gaseous CoMe(CO)2 (name: dicarbonyl(methyl)cobalt) was studied in ωB97X-D3(BJ), where its q_Hirshfeld(Co) equals 0.20 e, its Hirshfeld fragment charge of the CH3 ligand equals -0.27 e, its lowest carbonyl ligand Hirshfeld charge q(CO) equals 0.02 e, its most positive Hirshfeld charge on a single CO ligand equals 0.04 e, its net Hirshfeld spin population at the Co site equals 1.99 and its integrated Hirshfeld spin density on the methyl group equals 0.05.

Within r2SCAN+rVV10, a surface Ru atom (bonded to O and 9 Ru, and to N of the adsorbate; 1.0 Å below the adsorbate-free surface's top heavy atom) beside intact adsorbed NH2 on Ru(0001)-(2×2) with 0.25 ML of O in hcp sites (surface concentration Γ = 0.99 nm⁻²) is found to have a bond length d(Ru-O) of 2.05 angstrom, a minimum bond distance r_min(Ru–Ru) of 2.57 angstrom, an upper end of the Ru–Ru bond-length range of 2.91 angstrom and a Ru–N(ads) bond length of 2.14 angstrom.

Within r²SCAN, Mo-site Mg in the (112)[1-10] symmetric tilt GB of MoSi2 (C11b) (4.89 solute atoms/nm²) is found to have a nearest-neighbour Mg–Si spacing (minimum) of 2.76 angstrom, a magnesium solute charge by Bader partitioning of 1.63 e and an extra boundary-normal displacement of the grains compared with the clean boundary (positive = expansion) of 0.51 angstrom.

Within HSE06, carbon hopping between interstitial positions in tetragonal rutile stannic oxide (path: the lowest for long-range travel along one line, charge +4) (remark: a rival form or path lies close; not checked against measurements) is found to have a lowest principal component of the activation elastic dipole tensor, transition state minus the orientation average of the ground state (positive if the crystal expands) of -12.4 eV, a middle eigenvalue of ΔP = P_saddle − ⟨P_ground state⟩, with ⟨ ⟩ the average over orientations (positive for lattice expansion) of 3.4 eV and a largest eigenvalue of ΔPij = Pij(saddle) − ⟨Pij(ground state)⟩ averaged over orientations (positive for lattice expansion) of 11.6 eV.

An isolated 1.7 nm thick (001) slab of titanium disilicide (TiSi2) (space group No. 70) (a < b < c setting, 8 atomic planes, ordered N adatoms on the top face, coverage 5.1 nm⁻²) was studied in RPBE on rescaled r2SCAN geometries (remark: not checked against measurements), where its [E(slab + n N) − E(slab) − (n/2) E(N2)]/n without ZPE equals -1.03 eV.

Within scalar-relativistic r2SCAN, the Ca + Re system (two neutral atoms in free space) (most stable electronic state found) is found to have an energy of the highest occupied orbital at an internuclear distance of 1.3 Å of -4.34 eV, an energy of the highest occupied orbital at an internuclear distance of 1.4 Å of -3.75 eV, an energy of the highest occupied orbital at an internuclear distance of 1.5 Å of -3.22 eV, an energy of the highest occupied orbital at an internuclear distance of 1.6 Å of -2.88 eV, an energy of the highest occupied orbital at an internuclear distance of 1.8 Å of -3.53 eV and an energy of the highest occupied orbital at an internuclear distance of 2 Å of -3.82 eV.

Within HSE06 on r2SCAN+rVV10 geometries, perovskite SrTiO3 with 4 Sn for Ti in 8 formula units (one quasi-random cell, stress-free, space group Cc) (remark: not checked against measurements) is found to have a calculated band-gap energy of 4.3 eV.

Within a collision-limit estimate on ωB97M-V//PBE0-D3(BJ), the gas-phase reaction SiCl2(NMe2)2 → SiCl(NMe2)2 + Cl (remark: not checked against measurements) is found to have a log₁₀ of the upper-bound high-pressure-limit rate coefficient in s⁻¹ at 200 °C of -36.3, a log₁₀ of the upper-bound high-pressure-limit rate coefficient in s⁻¹ at 300 °C of -26.9 and a log₁₀ of the upper-bound high-pressure-limit rate coefficient in s⁻¹ at 400 °C of -20.3.

Within HSE06 on r2SCAN geometries, an O atom (bonded to 2 In and 1 Ga; 2.39 Å from the defect) at an O vacancy holding two H (charge 0; as two H on metals; the missing O was bonded to 3 In and 1 Ga; nearest metals In at 2.2 Å, In at 2.2 Å, In at 2.2 Å, Ga at 2.3 Å and In at 3.1 Å) in amorphous oxide with a metal composition of In:Ga:Zn = 4:1:1 (remark: such values missed their lab check; a learned potential made the glass) is found to have an electric quadrupole coupling constant C_Q of the O-17 nucleus of 4.35 MHz.

Within r2SCAN+rVV10, a Cl atom (bonded to Zr; one of 4 alike) of intact adsorbed ZrCl4 on Si(100)-(2×1):H,NH2 with one of each on every dimer and all NH2 along the same edge of the row (surface concentration Γ = 0.85 nm⁻²) is found to have a bond length d(Cl-Zr) of 2.38 angstrom and a Δz above the uppermost heavy atom of the adsorbate-free surface of 3.0 angstrom.

Within r2SCAN+rVV10, the ligand transfer F* + HCl → Cl* + HF, which hands Cl to a top Si atom (originally bonded to 3 O and 1 F) on α-cristobalite SiO2(101) with an F coverage of 4.9 nm⁻² (1.63 nm² supercell) is found to have a d(Cl–Si) of the new bond in the product of 2.01 angstrom.

An O atom (bonded to 1 In, 1 Ga and 2 Zn; 3.26 Å from the defect) at an O vacancy holding one H (charge +1; as H on metal; the missing O was bonded to 1 In, 1 Ga and 1 Zn; nearest metals Ga at 2.0 Å, In at 2.3 Å, Zn at 2.5 Å, Ga at 2.8 Å and Ga at 3.2 Å) in amorphous InGaZnO4 (a-InGaZnO4) was studied in HSE06 on r2SCAN geometries (remark: such values missed their lab check; a learned potential made the glass), where its electric quadrupole coupling constant C_Q of the O-17 nucleus equals 1.73 MHz.

Within a collision-limit estimate on PBE0-D3(BJ), the gas-phase reaction GeCl3(NEt2) → GeCl2(NEt2) + Cl (remark: not checked against measurements) is found to have a log₁₀ of the upper-bound high-pressure-limit rate coefficient in s⁻¹ at 200 °C of -22.2, a log₁₀ of the upper-bound high-pressure-limit rate coefficient in s⁻¹ at 300 °C of -15.3 and a log₁₀ of the upper-bound high-pressure-limit rate coefficient in s⁻¹ at 400 °C of -10.5.

Within HSE06 on r2SCAN+rVV10 geometries, monolayer H-MoTe2 on a polar monolayer of CuInP2S6 (√3×√3 on 1×1 cells, rotated by 30°, the polar layer strained to fit, the polar layer's dipole away from H-MoTe2, which lies on its side without the Cu) (remark: not checked against measurements) is found to have a valence band offset (H-MoTe2's edge minus the polar layer's) of 1.870 eV, a valence band edge of H-MoTe2 relative to the vacuum below the polar layer of -4.733 eV, a conduction band offset (H-MoTe2's edge minus the polar layer's) of 0.575 eV and a conduction band edge of H-MoTe2 relative to the vacuum below the polar layer of -3.194 eV.

The reaction CHO2* + H2 → HCOOH + H* at a full inhibitor layer of HCOOH (bound by HCOOH → CHO2* + ½ H2; 6.7 per nm²) on Cu (111), bare (surface cell area 1.48 nm²) was studied in r2SCAN+rVV10, where its H–O separation at the saddle point for the bond that forms equals 1.31 angstrom, its H-H separation in the transition state, bond broken in the reaction equals 0.96 angstrom, its smallest of the 3 scissile oxygen–copper bond distances at the transition state equals 2.12 angstrom, its longest oxygen–copper distance in the transition state among the 3 such bonds broken in the reaction equals 3.48 angstrom, its lower limit on the imaginary-mode wavenumber at the TS equals 886 cm⁻¹ and its ΔZPE‡ relative to the separated reactants equals 0.06 eV.

Within HSE06 at r2SCAN's lattice, the gallium–carbon complex (Ga_Al–C_O) in corundum (aluminum oxide) (charge state -2, C1 symmetry) (remark: the structure may be metastable in r2SCAN) is found to have a bond length r(C–Ga) in the defect centre of 1.859 angstrom.

the gas-phase reaction AlCl3(NCMe) → AlCl3 + MeCN (NCMe: acetonitrile) was studied in a collision-limit estimate on r2SCAN-D4//PBE0-D3(BJ) (remark: not checked against measurements), where its log₁₀ of the upper-bound high-pressure-limit rate coefficient in s⁻¹ at 200 °C equals 3.9, its log₁₀ of the upper-bound high-pressure-limit rate coefficient in s⁻¹ at 300 °C equals 6.3 and its log₁₀ of the upper-bound high-pressure-limit rate coefficient in s⁻¹ at 400 °C equals 7.9.

Within rev-vdW-DF2, acetylacetone dissociation (Hacac* → acac* + H*) on Pt(111) (Hacac: acetylacetone (enol), acac: acetylacetonate) (remark: this method missed its lab check) is found to have an ETS − EIS, with the adsorbed reactant as initial state of 0.65 eV and an ETS relative to the gas-phase reactant of -0.57 eV.

Within PW6B95-D3(BJ)//ωB97X-D3(BJ) (ωB97X-V for some structures), the oxidative addition reaction Ru(C6H6) + Si2H6 → Ru(C6H6)(SiH3)2 in the gas phase (remark: the same calculation in ωB97M-V missed its lab check on transition metals' reaction enthalpies; a species has a lower, rearranged form; the bond is only partly broken in the product; a species is a high-lying triplet, not what would really form) is found to have a reaction enthalpy ΔHr (298 K) of -152.3 kJ/mol.

The reaction GeH4 → GeH3* + H* (with the H going to the surface's N or O, opening one of the surface's Si-N bonds) on amorphous Si2N2O (1.7 NH2/nm², 3.4 OH/nm², 3.4 NH/nm²) (10 Pa gas pressure, 1.18 nm² cell) was studied in transition-state theory on optB88-vdW//r2SCAN+rVV10 (remark: r2SCAN+rVV10 missed its lab check on sticking probabilities; an unconfirmed saddle; its edge-sharing tetrahedra may be unusually reactive; one patch of a glass that a learned potential made; the product can fall back, so it assumes a further step that takes 1 s; the slab has a lower form; with estimated vibrations), where its log10 of the site-normalised net rate (s⁻¹) at 150 °C, parallel reactions not considered equals -15.4, its log10 of the site-normalised net rate (s⁻¹) at 250 °C, parallel reactions not considered equals -12.2, its log10 of the site-normalised net rate (s⁻¹) at 350 °C, parallel reactions not considered equals -10.8 and its log10 of the site-normalised net rate (s⁻¹) at 450 °C, parallel reactions not considered equals -11.0.

Within r2SCAN-D4//ωB97X-D3(BJ), the gas-phase dissociative electron attachment e⁻ + i-C4H10 → tBu + H⁻ (parent molecule: isobutane) (remark: not checked against measurements) is found to have a 0 K thermochemical limit for the reaction of 3.10 eV.

Within r2SCAN+rVV10//rev-vdW-DF2, SiH4 adsorbed on Co/Si-terminated CoSi(100) precovered with 8.5 Cl per nm² (1.17 nm² cell) (remark: the same calculation in rev-vdW-DF2 missed its lab check on clean surfaces; the surface itself rearranges; the slab's lower magnetic state isn't used) is found to have a ΔE_ads (negative for stable adsorption) of -0.19 eV.

Within B2GP-PLYP-D3(BJ)//ωB97X-D3(BJ), gaseous IO (name: iodine monoxide) is found to have an ionization energy (adiabatic) of 9.53 eV.

A Zn atom (bonded to 4 O; 3.76 Å from the defect) at an O vacancy (charge 0; the missing O was bonded to 1 In, 1 Ga and 2 Zn; nearest metals Ga at 1.6 Å, Zn at 1.7 Å, In at 2.4 Å, Zn at 2.6 Å and Zn at 3.3 Å) in amorphous oxide with a metal composition of In:Ga:Zn = 1:1:4 was studied in LAK on r2SCAN geometries (remark: such values missed their lab check; a learned potential made the glass), where its C_Q(⁶⁷Zn) equals -18.3 MHz.